rhombohedral CrZrCN (11$\bar{2}$0) (R3m), thickness t = 4.7 Å by r2SCAN (remark: not the ground state; doubtful: it includes the strain energy of another functional's geometry) → surface energy σ 3.00 J/m^2
monoclinic TiNbSi$_4$ (100) (C2/m), thickness t = 6.8 Å by r2SCAN+SOC (remark: doubtful: it includes the strain energy of another functional's geometry) → surface energy σ 1.63 J/m^2